Relaxed structures from a DFT study of an In vacancy near the interface of Al2O3 on As-terminated In0.5Ga0.5As(001)

They can include metastable forms and reference structures, such as a clean host or a free molecule. Learned potentials proposed many of the starting structures, and made any amorphous part.

A periodic cell (Al58As56Ga24H4In23O81, net moment 1 μB), relaxed in r2SCAN:
246
Lattice="11.849 0 0 0 11.7451 0 -0.5169 -0.4714 31.2563" pbc="T T T"
As 7.93 2.092 0.227
As 4.16 4.771 0.218
As 1.085 1 0.298
As 8.291 7.592 0.326
H 5.293 5.774 0.371
As 0.682 6.536 0.526
As 3.56 9.335 0.623
As 9.614 9.688 0.659
As 11.318 4.452 1.224
In 5.887 8.677 1.564
Ga 2.725 11.469 1.551
In 5.746 2.99 1.675
Ga 8.592 0.085 1.843
Ga 2.682 5.885 1.873
In 11.685 8.634 1.939
Ga 9.236 5.814 2.018
As 10.222 1.605 2.922
As 4.069 1.37 2.965
As 1.171 4.369 3.127
As 7.413 4.42 3.141
As 4.226 7.266 3.217
As 7.236 10.235 3.202
As 1.401 10.21 3.275
As 10.122 7.388 3.612
In 11.484 -0.029 4.543
Ga 2.609 2.719 4.512
Ga 8.725 2.766 4.519
In 5.613 -0.012 4.625
In 5.715 5.725 4.697
Ga 2.796 8.72 4.665
Ga 8.58 8.835 4.8
In 11.686 5.778 4.906
As 4.011 4.219 6.017
As 1.324 1.31 6.084
As 7.293 1.407 6.067
As 9.976 4.253 6.144
As 4.109 10.214 6.141
As 1.467 7.296 6.212
As 7.248 7.261 6.173
As 10.015 10.264 6.176
Ga 2.72 -0.1 7.596
Ga 8.63 -0.041 7.593
In 5.657 2.821 7.552
In 11.628 2.821 7.584
Ga 2.77 5.733 7.58
Ga 8.638 5.773 7.595
In 5.682 8.743 7.649
In 11.618 8.743 7.616
As 1.379 4.302 9.049
As 7.246 4.316 9.048
As 4.101 1.353 9.074
As 10.021 1.372 9.062
As 4.101 7.203 9.061
As 10.01 7.242 9.064
As 1.375 10.19 9.094
As 7.307 10.219 9.081
In 11.614 -0.087 10.55
Ga 2.743 2.843 10.517
Ga 8.659 2.855 10.486
In 11.593 5.741 10.523
Ga 2.728 8.653 10.521
Ga 8.662 8.738 10.545
In 5.716 -0.091 10.581
In 5.672 5.768 10.571
As 1.356 1.42 11.985
As 7.331 1.438 12.006
As 10.03 4.239 12.013
As 4.093 4.27 12.05
As 1.331 7.2 11.99
As 7.278 7.255 11.999
As 4.146 10.082 11.968
As 10.047 10.189 12.036
Ga 2.761 -0.13 13.29
Ga 8.631 5.737 13.391
Ga 8.727 0.006 13.465
In 5.763 2.869 13.55
Ga 2.642 5.703 13.47
In -0.217 8.68 13.503
In -0.209 2.828 13.58
In 5.718 8.674 13.578
As 4.113 1.265 14.779
As 1.407 10.273 14.811
As 3.982 7.143 14.922
As 9.944 7.158 14.866
As 7.385 10.296 14.879
As 7.298 4.442 15.048
As 10.101 1.361 15.128
As 1.359 4.273 15.124
Ga 8.758 8.802 16.301
Ga 2.83 8.881 16.272
In 5.599 -0.184 16.365
Ga 2.76 2.55 16.395
Ga 8.676 2.942 16.453
In 11.504 5.804 16.477
In -0.111 -0.209 16.605
In 5.494 5.744 16.562
As 0.732 7.995 17.494
As 6.568 7.986 17.509
H 8.407 0.336 17.725
As 4.548 3.534 17.735
As 2.103 0.608 17.775
As 7.302 1.377 17.762
As 10.617 9.484 17.915
As 4.657 9.616 17.87
As 9.985 4.508 18.242
H 1.053 7.704 18.948
Al 3.01 3.95 19.438
O 9.604 -0.236 19.743
O 1.409 4.665 19.755
O 6.881 5.893 19.818
Al -0.167 3.753 19.858
Al 6.92 7.842 19.901
O -0.003 1.966 19.973
Al 8.637 5.706 19.967
Al 1.577 1.065 20.078
Al 7.462 1.746 20.189
O 6.944 9.613 20.189
O 4.513 0.352 20.329
O 8.777 7.481 20.397
Al 10.403 1.053 20.5
O 9.132 2.334 20.524
Al 8.334 10.668 20.515
O 3.825 5.158 20.563
Al 5.626 10.819 20.617
O 2.749 2.5 20.654
O 6.092 2.793 20.718
Al 4.495 1.961 20.785
O 7.126 0.167 20.947
Al 5.48 5.742 20.872
Al 2.137 5.838 21.043
O 5.459 7.51 21.083
O 1.156 -0.113 21.283
O 2.642 7.516 21.408
O 11.146 3.872 21.588
O 8.741 4.956 21.599
O 0.392 6.393 21.602
Al 9.857 8.241 21.65
O -0.292 8.898 21.84
O 9.139 9.866 21.875
Al 9.342 3.325 22.015
Al 4.152 8.314 22.009
O 4.747 10.029 22.019
O 10.508 0.734 22.281
O 6.243 5.129 22.405
Al 1.091 7.855 22.386
Al 0.674 10.404 22.366
O 4.413 2.654 22.518
Al 6.184 3.329 22.471
O 1.989 4.76 22.506
Al 0.189 4.99 22.628
O 7.803 2.553 22.65
Al 2.712 3.198 22.768
Al 7.931 5.897 22.916
O 9.308 7.154 22.982
O 1.952 9.397 23.033
Al 9.757 10.843 23.211
Al 11.417 1.833 23.349
O 1.243 2.412 23.332
Al 4.812 10.967 23.583
O 5.905 0.741 23.745
O 10.111 2.997 23.676
O 4.115 7.703 23.714
O 11.434 10.725 23.818
O 8.491 0.009 24.009
Al 7.491 1.466 24.008
O 3.55 0.499 24.124
O 1.243 7.301 24.088
O 7.108 7.06 24.214
O 6.125 3.148 24.322
O -0.387 5.161 24.322
Al 4.646 1.931 24.439
O 8.325 4.852 24.384
O 6.157 10.001 24.372
O 9.085 9.426 24.525
O 3.222 3.289 24.633
Al 8.831 7.705 24.617
Al 2.599 8.558 24.563
Al 5.413 7.167 24.772
Al 9.97 4.293 24.899
O 3.786 9.949 24.855
O -0.045 1.385 25.034
Al 7.742 10.431 24.962
Al 6.701 4.613 25.124
Al 1.522 2.375 25.241
O 5.137 5.466 25.278
Al 0.828 6.088 25.317
Al -0.115 -0.313 25.406
Al 3.043 -0.316 25.68
O 7.924 1.653 25.797
Al 3.624 4.599 25.82
O 2.48 5.869 25.936
O 9.587 6.944 25.954
Al 5.349 9.823 25.993
O 1.371 10.725 25.964
O 2.474 1.281 26.291
O 4.957 1.964 26.263
O 0.96 3.64 26.295
O 5.364 8.061 26.308
O 2.255 8.412 26.324
O 9.882 3.443 26.445
O 10.332 -0.006 26.49
Al 9.558 1.635 26.584
O 7.145 10.221 26.6
Al 6.579 2.309 26.757
O 6.867 4.075 26.77
O 0.311 6.686 26.908
O 4.458 11.1 26.866
Al 10.598 7.521 27.246
O 11.166 9.216 27.274
Al 1.16 9.523 27.362
Al 3.515 2.019 27.544
O 3.533 3.837 27.458
Al 2.168 6.949 27.474
Al 1.093 3.616 28.03
Al 5.25 7.571 28.038
Al 10.64 10.787 28.002
O 3.864 6.49 28.234
Al 9.713 3.668 28.274
Al 7.714 9.986 28.27
O 9.405 1.897 28.354
O 6.92 1.983 28.415
Al 6.801 4.797 28.384
O 6.634 6.536 28.443
O 8.43 8.431 28.388
O 0.471 11.079 28.432
O 1.876 2.099 28.631
Al 4.782 11.195 28.633
O 1.685 5.269 28.71
O 1.799 8.397 28.669
O 9.071 11.083 28.741
O 11.34 4.069 28.785
O 8.505 4.839 28.846
O 10.362 6.717 28.835
O 4.748 9.114 28.76
O 4.47 1.306 28.9
Al 3.652 4.863 28.984
O 6.569 11.142 29.013
Al 8.47 6.835 29.135
O 3.005 10.981 29.13
Al 8.015 0.776 29.215
O 5.445 4.057 29.219
Al 1.602 0.41 29.362
Al -0.051 5.725 29.358
Al 3.109 9.229 29.568
Al 5.698 2.313 29.702
H 9.583 9.366 30.495

A periodic cell (Al58As56Ga24H4In23O81, charge +1), relaxed in r2SCAN:
246
Lattice="11.849 0 0 0 11.7451 0 -0.5169 -0.4714 31.2563" pbc="T T T"
As 7.959 2.085 0.24
As 4.1 4.688 0.173
As 8.124 7.759 0.238
H 5.162 5.771 0.36
As 1.786 1.56 0.466
As 0.42 6.294 0.557
As 9.647 9.685 0.617
As 3.491 9.434 0.651
As 11.777 2.784 1.475
In 5.704 2.958 1.626
In 5.765 8.745 1.639
Ga 8.571 0.016 1.692
Ga 2.485 5.698 1.747
In -0.002 8.565 1.711
Ga 2.802 11.513 1.743
Ga 8.744 6.242 2.089
As 10.258 1.386 3.033
As 4.253 1.306 3.116
As 7.403 4.408 3.086
As 4.131 7.113 3.125
As 1.331 3.992 3.184
As 7.332 10.186 3.219
As 1.411 10.127 3.26
As 10.262 7.385 3.516
Ga 8.804 2.856 4.541
Ga 2.823 2.662 4.647
Ga 2.835 8.621 4.633
In 11.722 5.591 4.742
In 5.703 5.724 4.69
In 5.765 11.645 4.724
In 11.654 11.587 4.687
Ga 8.695 8.754 4.806
As 1.448 1.268 6.15
As 7.436 1.386 6.065
As 4.143 4.181 6.114
As 1.476 7.151 6.11
As 4.152 10.124 6.125
As 10.052 4.229 6.174
As 7.295 7.221 6.15
As 10.078 10.19 6.219
Ga 8.723 -0.075 7.631
In 5.784 2.768 7.602
In 11.706 2.765 7.617
Ga 2.814 5.694 7.588
Ga 8.674 5.75 7.612
In 11.704 8.623 7.602
Ga 2.801 11.556 7.634
In 5.734 8.693 7.658
As 4.182 1.291 9.079
As 10.1 1.33 9.093
As 1.436 4.269 9.063
As 7.331 4.279 9.083
As 4.147 7.159 9.062
As 10.062 7.194 9.073
As 1.434 10.099 9.09
As 7.357 10.185 9.076
Ga 2.808 2.792 10.519
Ga 8.732 2.816 10.523
In 11.64 5.695 10.548
Ga 2.787 8.6 10.546
In -0.162 -0.158 10.559
In 5.776 -0.141 10.612
In 5.714 5.723 10.584
Ga 8.711 8.704 10.551
As 1.413 1.373 11.98
As 7.382 1.402 12.02
As 10.085 4.202 12.044
As 1.378 7.16 12.004
As 7.321 7.222 11.996
As 4.196 10.037 11.986
As 10.093 10.151 12.041
As 4.138 4.225 12.054
Ga 2.81 -0.167 13.302
Ga 8.669 5.708 13.403
Ga 8.776 -0.027 13.48
Ga 2.684 5.658 13.482
In -0.175 8.645 13.515
In -0.153 2.776 13.595
In 5.807 2.832 13.565
In 5.767 8.63 13.599
As 4.148 1.236 14.79
As 1.439 10.248 14.815
As 4.019 7.103 14.928
As 9.979 7.134 14.872
As 7.426 10.267 14.886
As 10.138 1.332 15.142
As 1.395 4.238 15.135
As 7.327 4.418 15.053
Ga 2.86 8.85 16.266
Ga 8.794 8.777 16.315
In 5.637 -0.211 16.37
Ga 2.788 2.514 16.41
Ga 8.706 2.926 16.463
In 11.533 5.777 16.483
In -0.08 -0.24 16.621
In 5.527 5.714 16.584
As 0.766 7.966 17.496
As 6.593 7.971 17.509
H 8.432 0.326 17.74
As 2.128 0.581 17.794
As 7.324 1.362 17.762
As 4.559 3.508 17.761
As 10.652 9.456 17.929
As 4.672 9.595 17.86
As 9.982 4.508 18.238
H 1.095 7.678 18.947
Al 3.001 3.964 19.438
O 9.605 -0.249 19.744
O 1.398 4.672 19.746
O 6.873 5.904 19.822
Al -0.173 3.75 19.853
Al 6.914 7.853 19.907
O -0.008 1.962 19.968
Al 8.629 5.718 19.965
Al 1.57 1.062 20.088
Al 7.456 1.752 20.189
O 6.933 9.625 20.19
O 4.513 0.366 20.319
O 8.769 7.492 20.403
Al 10.397 1.049 20.498
O 9.128 2.334 20.52
Al 8.327 10.675 20.523
O 3.814 5.176 20.557
Al 5.621 10.834 20.626
O 2.735 2.514 20.67
O 6.093 2.81 20.708
Al 4.495 1.98 20.762
Al 5.47 5.757 20.874
O 7.123 0.177 20.955
Al 2.122 5.857 21.034
O 5.451 7.524 21.086
O 1.149 -0.107 21.299
O 2.63 7.533 21.415
O 11.136 3.877 21.579
O 8.736 4.969 21.598
O 0.377 6.41 21.589
Al 9.846 8.254 21.659
O -0.309 8.91 21.859
O 9.122 9.875 21.889
Al 9.329 3.333 22.005
Al 4.143 8.326 22.012
O 4.727 10.046 22.018
O 10.498 0.733 22.28
O 6.235 5.144 22.407
Al 1.077 7.862 22.398
Al 0.653 10.415 22.382
O 4.411 2.666 22.505
Al 6.174 3.344 22.462
O 1.971 4.77 22.49
O 7.788 2.563 22.644
Al 0.173 5.006 22.611
Al 2.697 3.2 22.717
Al 7.923 5.915 22.912
O 9.294 7.171 22.992
O 1.923 9.404 23.057
Al 9.737 10.855 23.225
Al 11.403 1.844 23.336
O 1.23 2.423 23.313
Al 4.782 10.984 23.581
O 10.092 3 23.662
O 4.106 7.729 23.722
O 5.883 0.752 23.753
O 11.416 10.746 23.841
O 8.469 0.028 24.015
Al 7.468 1.484 24.007
O 3.524 0.52 24.117
O 1.244 7.28 24.09
O 7.094 7.077 24.223
O 6.113 3.163 24.319
O 11.437 5.176 24.301
Al 4.624 1.953 24.425
O 8.315 4.869 24.378
O 6.12 10.011 24.377
O 9.055 9.448 24.541
O 3.21 3.318 24.61
Al 8.809 7.726 24.624
Al 2.583 8.557 24.568
Al 5.403 7.2 24.784
Al 9.956 4.299 24.874
O 3.749 9.977 24.864
O -0.063 1.427 25.036
Al 7.704 10.453 24.962
Al 6.689 4.638 25.107
Al 1.508 2.426 25.207
O 5.132 5.493 25.273
Al 0.837 6.044 25.315
Al -0.138 -0.268 25.416
Al 3.007 -0.281 25.676
O 7.897 1.671 25.804
Al 3.62 4.626 25.796
O 2.501 5.915 25.942
O 9.546 6.982 25.982
Al 5.303 9.859 25.997
O 1.334 10.783 26.026
O 0.955 3.735 26.235
O 2.445 1.331 26.263
O 4.932 1.984 26.257
O 5.329 8.098 26.323
O 2.222 8.45 26.33
O 9.867 3.464 26.428
O 10.31 0.028 26.497
Al 9.531 1.662 26.579
O 7.095 10.273 26.603
Al 6.551 2.338 26.75
O 6.848 4.101 26.758
O 0.31 6.699 26.885
O 4.399 11.128 26.884
Al 10.62 7.533 27.226
O 11.147 9.245 27.289
O 3.52 3.868 27.44
Al 1.133 9.544 27.366
Al 3.484 2.056 27.517
Al 2.149 6.98 27.472
Al 1.056 3.681 27.983
Al 10.588 10.811 28.004
Al 5.217 7.618 28.053
Al 9.685 3.713 28.246
O 9.363 1.943 28.349
O 3.839 6.533 28.263
Al 7.648 10.04 28.274
O 6.875 2.038 28.426
Al 6.769 4.831 28.363
O 6.608 6.569 28.426
O 8.347 8.489 28.436
O 0.378 11.139 28.526
O 1.807 2.145 28.573
Al 4.724 11.244 28.644
O 1.668 5.299 28.699
O 1.772 8.442 28.68
O 9.018 11.126 28.734
O 11.312 4.11 28.751
O 8.476 4.884 28.826
O 10.334 6.76 28.82
O 4.698 9.164 28.784
O 4.418 1.356 28.899
Al 3.612 4.889 28.962
O 6.513 11.203 29.02
Al 8.449 6.856 29.063
Al 7.979 0.826 29.193
O 5.421 4.107 29.222
O 2.936 11.052 29.176
Al 1.523 0.495 29.346
Al -0.08 5.751 29.406
Al 3.059 9.288 29.583
Al 5.641 2.364 29.692
H 9.472 9.399 30.419

A periodic cell (Al58As56Ga24H4In23O81, charge +1), relaxed in r2SCAN:
246
Lattice="11.849 0 0 0 11.7451 0 -0.5169 -0.4714 31.2563" pbc="T T T"
As 7.983 2.437 0.092
As 4.225 4.592 0.15
As 0.946 0.951 0.341
As 8.19 7.559 0.276
H 5.355 5.574 0.42
As 0.697 6.311 0.435
As 10.78 4.535 0.502
As 3.534 9.395 0.648
As 9.647 9.503 0.727
In 5.875 8.646 1.505
In 5.843 2.635 1.576
Ga 2.662 11.484 1.635
Ga 2.706 5.627 1.767
In 11.758 8.386 1.831
As 11.768 2.668 1.873
Ga 9.084 5.747 1.908
Ga 9.263 11.233 2.591
As 4.13 1.229 3.039
As 7.346 4.286 3.1
As 4.19 7.133 3.112
As 1.439 4.06 3.192
As 1.39 10.014 3.22
As 7.265 9.977 3.332
As 10.135 7.194 3.532
In 11.438 11.427 4.48
Ga 2.786 2.603 4.645
Ga 2.803 8.554 4.646
In 5.644 11.546 4.644
In 5.656 5.63 4.67
In 11.714 5.556 4.747
Ga 8.583 8.55 4.874
Ga 8.352 3.098 4.954
As 1.263 1.165 5.99
As 7.281 1.258 6.12
As 4.094 4.109 6.127
As 1.448 7.097 6.14
As 4.087 10.064 6.138
As 7.207 7.069 6.233
As 9.985 10.08 6.209
As 10.048 4.216 6.258
In 11.663 2.646 7.62
Ga 2.765 5.621 7.603
In 11.657 8.576 7.605
Ga 2.663 11.498 7.563
In 5.678 2.707 7.671
Ga 8.626 5.697 7.706
In 5.668 8.626 7.672
Ga 8.668 11.572 7.656
As 4.05 1.21 9.066
As 10.034 1.254 9.102
As 1.371 4.189 9.056
As 7.275 4.198 9.123
As 4.088 7.093 9.079
As 10.019 7.165 9.11
As 1.371 10.05 9.094
As 7.288 10.114 9.095
Ga 2.738 2.737 10.531
Ga 8.679 2.744 10.547
In 11.595 5.633 10.553
In 5.663 5.672 10.605
Ga 2.735 8.547 10.552
Ga 8.656 8.659 10.582
In 11.632 11.529 10.573
In 5.693 11.552 10.6
As 1.353 1.321 11.994
As 7.314 1.339 12.02
As 10.039 4.144 12.049
As 1.329 7.104 12.007
As 7.27 7.171 12.013
As 4.139 9.985 11.994
As 4.084 4.166 12.058
As 10.039 10.106 12.059
Ga 2.764 11.535 13.312
Ga 8.629 5.658 13.407
Ga 8.723 -0.069 13.489
Ga 2.644 5.609 13.487
In -0.217 8.599 13.518
In -0.196 2.734 13.611
In 5.764 2.79 13.572
In 5.721 8.591 13.612
As 4.109 1.196 14.795
As 1.391 10.207 14.817
As 3.976 7.057 14.932
As 9.936 7.092 14.868
As 7.38 10.231 14.895
As 10.094 1.291 15.147
As 1.36 4.197 15.141
As 7.29 4.376 15.055
Ga 8.752 8.737 16.31
Ga 2.824 8.817 16.259
In 5.598 -0.239 16.387
Ga 2.757 2.475 16.42
Ga 8.674 2.891 16.47
In 11.503 5.749 16.474
In 5.501 5.686 16.589
In -0.116 11.472 16.632
As 0.73 7.936 17.494
As 6.554 7.951 17.505
H 8.404 0.293 17.742
As 2.101 0.541 17.795
As 7.299 1.333 17.779
As 4.538 3.479 17.758
As 10.611 9.419 17.922
As 4.621 9.561 17.852
As 9.967 4.496 18.233
H 1.051 7.64 18.945
Al 3.005 3.997 19.433
O 9.632 -0.224 19.727
O 1.404 4.71 19.736
Al -0.162 3.779 19.848
O 6.874 5.936 19.817
Al 8.63 5.744 19.946
Al 6.918 7.887 19.901
O 0.014 1.992 19.965
Al 1.585 1.084 20.086
Al 7.484 1.774 20.204
O 6.944 9.666 20.163
O 4.562 0.398 20.296
O 8.776 7.518 20.389
Al 10.422 1.07 20.492
O 9.158 2.356 20.509
O 3.824 5.215 20.537
Al 8.356 10.698 20.509
O 2.75 2.536 20.64
Al 4.517 2.017 20.724
O 6.12 2.841 20.688
Al 5.663 10.88 20.663
Al 5.476 5.799 20.873
O 7.167 0.202 20.984
Al 2.131 5.898 21.026
O 5.462 7.566 21.09
O 1.176 -0.08 21.303
O 2.643 7.568 21.419
O 11.153 3.92 21.568
O 8.753 4.996 21.572
O 0.391 6.446 21.595
Al 9.868 8.275 21.642
O -0.29 8.94 21.86
O 9.141 9.893 21.873
Al 9.356 3.365 21.99
Al 4.151 8.371 22.016
O 4.754 10.088 22.031
O 10.527 0.745 22.268
Al 6.195 3.376 22.442
O 6.256 5.179 22.395
Al 1.091 7.891 22.415
Al 0.671 10.445 22.386
O 4.428 2.704 22.472
O 1.993 4.806 22.476
O 7.811 2.593 22.616
Al 0.194 5.035 22.613
Al 2.721 3.239 22.706
Al 7.952 5.943 22.887
O 9.303 7.204 22.978
O 1.945 9.436 23.06
Al 9.756 10.858 23.222
Al 11.433 1.859 23.323
O 1.254 2.459 23.286
O 10.121 3.017 23.642
Al 4.807 11.028 23.596
O 5.908 0.8 23.729
O 4.119 7.778 23.724
O 11.433 10.767 23.843
O 8.493 0.043 23.998
Al 7.508 1.504 23.973
O 3.551 0.569 24.119
O 1.248 7.319 24.112
O 7.108 7.078 24.236
O 6.13 3.219 24.291
O 8.354 4.897 24.339
O -0.397 5.207 24.301
Al 4.652 2.004 24.403
O 6.148 10.066 24.395
O 9.07 9.47 24.529
O 3.233 3.358 24.583
Al 8.828 7.747 24.62
Al 2.599 8.604 24.578
Al 5.411 7.244 24.787
Al 9.978 4.309 24.861
O 3.775 10.025 24.876
O -0.012 1.451 25.016
Al 7.737 10.487 24.979
Al 6.706 4.713 25.052
Al 1.545 2.457 25.185
O 5.131 5.536 25.255
Al 0.846 6.068 25.341
Al -0.111 -0.236 25.414
Al 3.036 -0.229 25.683
O 7.941 1.719 25.75
Al 3.626 4.665 25.78
O 2.524 5.97 25.942
O 9.582 7.038 25.982
Al 5.332 9.913 26.016
O 1.371 10.822 26.003
O 4.957 2.052 26.228
O 1.008 3.79 26.193
O 2.475 1.382 26.275
O 5.351 8.15 26.316
O 2.242 8.497 26.336
O 9.899 3.491 26.416
O 10.346 0.077 26.501
Al 9.549 1.705 26.584
O 7.134 10.31 26.622
Al 6.592 2.408 26.674
O 6.895 4.169 26.693
O 0.327 6.727 26.935
O 4.43 11.191 26.899
Al 10.63 7.611 27.236
O 11.184 9.309 27.292
O 3.495 3.908 27.428
Al 1.168 9.61 27.375
Al 3.545 2.096 27.516
Al 2.206 7.037 27.473
Al 1.167 3.725 27.942
Al 5.262 7.677 28.046
Al 10.645 10.883 28.026
O 3.89 6.588 28.248
O 6.926 2.052 28.316
Al 9.741 3.749 28.255
Al 6.831 4.917 28.284
Al 7.705 10.092 28.297
O 9.418 1.985 28.352
O 6.666 6.651 28.386
O 8.427 8.55 28.459
O 0.473 11.18 28.486
O 1.869 2.191 28.609
O -0.453 4.172 28.64
Al 4.785 -0.412 28.663
O 8.533 4.961 28.747
O 1.74 5.365 28.678
O 1.818 8.499 28.684
O 10.382 6.833 28.837
O 4.746 9.213 28.783
O 9.07 11.181 28.752
O 4.497 1.439 28.897
Al 3.686 4.942 28.949
O 6.563 11.245 29.049
O 5.459 4.205 29.107
Al 8.486 6.91 29.078
Al 8.01 0.887 29.204
Al -0.018 5.81 29.234
O 3.013 11.118 29.232
Al 1.588 0.553 29.373
Al 5.763 2.489 29.63
Al 3.115 9.337 29.586
H 9.428 9.5 30.587

A periodic cell (Al58As56Ga24H4In23O81, charge +1), relaxed in r2SCAN:
246
Lattice="11.849 0 0 0 11.7451 0 -0.5169 -0.4714 31.2563" pbc="T T T"
As 7.945 2.079 0.249
As 0.763 0.825 0.302
As 3.929 4.659 0.32
As 8.182 7.623 0.284
As 0.573 6.325 0.489
As 10.69 4.489 0.568
H 4.962 5.753 0.558
As 9.635 9.622 0.593
As 3.466 9.373 0.668
In 5.824 8.697 1.547
Ga 8.561 -0.018 1.608
In 5.697 3.009 1.64
Ga 2.564 11.471 1.613
As 0.13 2.707 1.87
Ga 9.074 5.844 1.931
In 11.682 8.509 1.874
Ga 2.359 5.66 2.185
As 4.093 1.33 2.964
As 10.182 1.388 2.983
As 7.407 4.38 3.113
As 4.186 7.178 3.156
As 7.326 10.189 3.154
As 1.411 10.053 3.284
As 10.226 7.192 3.57
In 0.373 5.546 4.342
Ga 8.826 2.876 4.534
In 5.726 -0.06 4.601
In 5.769 5.75 4.648
In 11.648 11.596 4.601
Ga 2.898 8.643 4.692
Ga 8.724 8.74 4.731
Ga 3.083 2.511 4.857
As 10.314 4.319 5.911
As 7.427 1.387 6.002
As 1.436 1.266 6.122
As 4.212 4.238 6.13
As 1.517 7.16 6.108
As 7.352 7.234 6.122
As 4.215 10.175 6.117
As 10.088 10.196 6.156
Ga 8.844 5.76 7.458
In -0.122 8.645 7.548
Ga 8.724 -0.075 7.568
In 5.858 2.773 7.604
In 11.707 2.828 7.555
Ga 2.821 5.726 7.606
In 5.79 8.704 7.631
Ga 2.849 11.574 7.625
As 10.121 1.346 9.018
As 1.462 4.265 9.048
As 7.454 4.321 8.986
As 4.199 7.179 9.042
As 10.113 7.208 9.028
As 4.219 1.32 9.062
As 1.463 10.114 9.053
As 7.396 10.197 9.056
In -0.137 -0.13 10.508
Ga 2.842 2.811 10.509
Ga 8.776 2.83 10.473
In -0.173 5.712 10.522
In 5.798 5.732 10.519
Ga 2.825 8.62 10.52
Ga 8.753 8.711 10.518
In 5.813 -0.127 10.589
As 1.435 1.39 11.954
As 7.418 1.427 11.986
As 10.116 4.216 12.012
As 4.196 4.251 12.01
As 1.412 7.179 11.976
As 7.364 7.234 11.97
As 4.225 10.06 11.963
As 10.13 10.172 12.004
Ga 2.832 -0.149 13.28
Ga 2.726 5.675 13.447
Ga 8.7 5.716 13.384
Ga 8.803 -0.012 13.451
In 5.836 2.845 13.541
In -0.147 8.661 13.489
In -0.131 2.792 13.574
In 5.797 8.642 13.568
As 4.169 1.257 14.771
As 1.463 10.265 14.793
As 4.048 7.12 14.902
As 10.007 7.145 14.852
As 7.451 10.28 14.861
As 7.349 4.432 15.038
As 10.155 1.35 15.123
As 1.422 4.257 15.106
Ga 2.882 8.864 16.241
In 5.657 -0.199 16.347
Ga 8.816 8.787 16.297
Ga 2.805 2.534 16.395
Ga 8.719 2.939 16.457
In 11.552 5.784 16.475
In -0.062 -0.225 16.598
In 5.543 5.73 16.57
As 0.789 7.979 17.476
As 6.613 7.982 17.504
H 8.436 0.342 17.744
As 2.133 0.603 17.785
As 7.327 1.378 17.756
As 4.556 3.538 17.758
As 4.688 9.608 17.838
As 10.673 9.469 17.908
As 9.985 4.523 18.239
H 1.125 7.699 18.928
Al 2.991 3.963 19.443
O 9.592 -0.253 19.75
O 1.386 4.669 19.761
O 6.859 5.905 19.831
Al -0.186 3.75 19.868
Al 6.9 7.851 19.911
O -0.026 1.961 19.969
Al 8.617 5.717 19.978
Al 1.553 1.06 20.084
Al 7.436 1.754 20.19
O 6.915 9.621 20.202
O 4.493 0.356 20.333
O 8.757 7.492 20.407
Al 10.378 1.05 20.503
O 9.107 2.335 20.527
Al 8.31 10.673 20.526
O 3.798 5.17 20.571
Al 5.606 10.829 20.642
O 2.723 2.508 20.664
O 6.068 2.801 20.721
Al 4.473 1.967 20.783
Al 5.453 5.754 20.881
O 7.106 0.177 20.954
Al 2.105 5.848 21.052
O 5.43 7.522 21.092
O 1.124 -0.115 21.291
O 2.609 7.525 21.431
O 11.121 3.867 21.596
O 8.716 4.964 21.611
O 0.358 6.399 21.611
Al 9.821 8.25 21.672
O -0.331 8.9 21.863
O 9.101 9.875 21.896
Al 9.308 3.327 22.019
Al 4.123 8.319 22.025
O 4.709 10.04 22.033
O 10.474 0.74 22.287
O 6.213 5.138 22.415
Al 1.053 7.856 22.412
Al 0.629 10.409 22.381
O 4.387 2.658 22.521
Al 6.152 3.338 22.476
O 1.956 4.767 22.512
Al 0.155 4.996 22.636
O 7.766 2.559 22.659
Al 2.682 3.201 22.744
Al 7.895 5.903 22.93
O 9.258 7.167 23
O 1.899 9.401 23.063
Al 9.71 10.859 23.23
Al 11.384 1.847 23.345
O 1.215 2.417 23.322
Al 4.759 10.978 23.597
O 10.071 3.002 23.68
O 4.079 7.724 23.737
O 5.859 0.747 23.763
O 11.387 10.738 23.836
O 8.445 0.028 24.029
Al 7.442 1.483 24.025
O 3.5 0.517 24.14
O 1.21 7.287 24.114
O 7.063 7.066 24.243
O 6.088 3.156 24.334
O 11.416 5.168 24.328
Al 4.605 1.945 24.445
O 8.282 4.859 24.4
O 6.097 10.007 24.393
O 3.192 3.302 24.634
Al 8.779 7.721 24.634
Al 2.554 8.562 24.581
O 9.027 9.443 24.551
Al 5.37 7.19 24.803
Al 9.927 4.295 24.901
O 3.729 9.971 24.877
O -0.075 1.411 25.035
Al 7.682 10.451 24.976
Al 6.654 4.63 25.134
Al 1.495 2.398 25.219
O 5.092 5.484 25.289
Al 0.799 6.057 25.342
Al -0.163 -0.282 25.414
Al 2.982 -0.294 25.695
O 7.864 1.662 25.824
Al 3.583 4.612 25.828
O 2.463 5.902 25.967
O 9.54 6.966 25.972
Al 5.282 9.852 26.014
O 1.313 10.755 25.996
O 2.418 1.311 26.303
O 4.907 1.965 26.279
O 0.95 3.7 26.25
O 5.296 8.09 26.343
O 2.198 8.438 26.345
O 9.827 3.452 26.449
O 10.292 0.025 26.505
Al 9.503 1.655 26.593
O 7.071 10.269 26.616
Al 6.523 2.327 26.778
O 6.78 4.093 26.788
O 0.274 6.682 26.938
O 4.367 11.11 26.911
Al 10.566 7.537 27.245
O 11.116 9.237 27.294
Al 1.103 9.545 27.373
Al 3.472 2.033 27.547
O 3.488 3.851 27.479
Al 2.133 6.98 27.489
Al 1.061 3.647 27.991
Al 10.581 10.81 28.015
Al 5.183 7.61 28.075
Al 9.651 3.693 28.29
O 3.806 6.522 28.295
Al 7.641 10.023 28.282
O 9.337 1.92 28.364
Al 6.715 4.819 28.399
O 8.332 8.462 28.408
O 6.851 2.045 28.456
O 6.56 6.557 28.452
O 0.407 11.111 28.468
O 1.802 2.127 28.642
O 11.304 4.101 28.692
O 1.655 5.277 28.714
O 1.739 8.431 28.69
O 9.006 11.109 28.744
Al 4.706 11.219 28.672
O 8.432 4.877 28.816
O 10.301 6.749 28.836
O 4.668 9.156 28.807
O 4.406 1.337 28.927
Al 3.571 4.88 29.016
O 6.502 11.187 29.034
Al 8.401 6.845 29.101
Al 7.969 0.817 29.207
O 2.924 11.042 29.233
O 5.362 4.107 29.294
Al -0.102 5.736 29.305
Al 1.5 0.474 29.383
Al 3.025 9.268 29.606
Al 5.618 2.351 29.73
H 9.552 9.3 30.416
